A surface O atom (bonded to Si, and to V of the adsorbate; 0.4 Å below the adsorbate-free surface's top heavy atom) beside the adsorbed product of the step O-VCl3* + H2O + H2O → O-VCl2(OH)* + HCl + H2O (earlier: VCl4 binds at O-H and loses Cl as HCl) on α-cristobalite SiO2(101) with 4.9 single silanols per nm² (coverage 0.61 per nm²) was studied in r²SCAN ΔSCF on r²SCAN+rVV10 geometries (remark: its lab check passed, but had no case like this; the product may have lower forms), where its O 1s BE (vs. E_vac of the adsorbate-free surface, one-point calibration to experiment) equals 537.73 eV, its O 1s relative binding energy (substrate line set to zero) equals -0.24 eV, its initial-state component of the O 1s binding energy shift with respect to the substrate line equals 0.82 eV and its relaxation contribution to the O 1s chemical shift with respect to the substrate peak equals -1.06 eV.
A Sr_Hf-Ta_Hf pair in monoclinic hafnium oxide (space group P21/c, No. 14) (charge -2, spin 1/2, about C1 symmetry, nucleus: O with 1 Hf at 1.98 Å, 1 Ta at 2.00 Å and 1 Sr at 2.43 Å, 2.0 Å from the atom with the most spin) was studied in DFT-HSE06, where its ¹⁷O HFC principal value A_ii (lowest in magnitude) equals -2.00 MHz, its ¹⁷O A-tensor eigenvalue of intermediate magnitude equals 8.73 MHz, its ¹⁷O principal hyperfine coupling constant (largest in magnitude) equals 10.0 MHz and its core contribution to the ¹⁷O Fermi contact term equals 0.79 MHz.